Calculated properties

Calculations on the P_{S} defect in BaTeS₃ [Pnma] (site 8d at 0.12 0.51 0.84) with HSE06 hybrid DFT yield a transition level above valence band (0/-1) of 1.31 eV and a transition level below conduction band (0/-1) of 1.37 eV.
Calculations on the La_{Hf}–Y_{Hf} pair in HfO₂ [Pca2₁] with HSE06 hybrid DFT yield a transition level above valence band (0/-2) of 1.10 eV and a transition level below conduction band (0/-2) of 4.99 eV.
Calculations on the Tiᵢ defect in TiHf₂S₆ [C2/m] with r2SCAN+rVV10 with HSE06 band edges (remark: further charges may be stable) yield a transition level above valence band (+1/0) of 1.30 eV and a transition level below conduction band (+1/0) of 0.00 eV.
With DD-RSH-CAM, we obtain for the Seᵢ defect in rock-salt BaSe [Fm3̄m] (remark: further charges may be stable) a transition level above valence band (+2/0) of 0.76 eV, a transition level below conduction band (+2/0) of 2.67 eV, a transition level above valence band (0/-2) of 3.03 eV and a transition level below conduction band (0/-2) of 0.40 eV.
With HSE06 hybrid DFT, we obtain for the Ca_{Ga}–Hf_{Ga} pair in monoclinic Ga₂O₃ a transition level above valence band (+1/0) of 0.49 eV and a transition level below conduction band (+1/0) of 3.70 eV.
With HSE06 hybrid DFT, we obtain for the Laᵢ defect in Y₇LaO₁₂ [C2/c] a transition level above valence band (0/-1) of 4.99 eV, a transition level below conduction band (0/-1) of 0.58 eV, a transition level above valence band (-1/-2) of 5.19 eV and a transition level below conduction band (-1/-2) of 0.38 eV.
Calculations on the Oᵢ defect in ZnNaPO₄ [P2₁/c] with HSE06 hybrid DFT yield a transition level above valence band (+1/0) of 0.73 eV, a transition level below conduction band (+1/0) of 5.14 eV, a transition level above valence band (0/-2) of 3.70 eV and a transition level below conduction band (0/-2) of 2.17 eV.
Calculations on the Cuᵢ defect in Cu₃PSe₄ [I4̄2m] with r2SCAN with HSE06 band edges (remark: further charges may be stable) yield a transition level above valence band (+1/-1) of 0.82 eV and a transition level below conduction band (+1/-1) of 0.13 eV.
With HSE06 hybrid DFT, we obtain for the Zn_{Ag} defect in AlZnAgF₆ [P3̄1c] a transition level above valence band (+1/0) of 3.79 eV, a transition level below conduction band (+1/0) of 0.85 eV, a transition level above valence band (0/-1) of 4.50 eV and a transition level below conduction band (0/-1) of 0.15 eV.
Calculations on interstitial H in Cd2SeS [P3m1] with DD-RSH-CAM yield a transition level above valence band (+1/0) of 2.23 eV and a transition level below conduction band (+1/0) of 0.02 eV.
With DD-RSH-CAM, we obtain for the V_{Sc} defect in AlScLa₂O₆ [P2₁/c] a transition level above valence band (+3/+1) of 1.28 eV, a transition level below conduction band (+3/+1) of 5.65 eV, a transition level above valence band (+1/-3) of 1.98 eV and a transition level below conduction band (+1/-3) of 4.95 eV.
Calculations on O on N's site next to O on N's site in Si2N2O [Cmc21] with r2SCAN meta-GGA (remark: the host may rearrange around O_N–O_N(0); the host may rearrange around O_N–O_N(-1)) yield a transition level above valence band (0/-1) of 4.46 eV.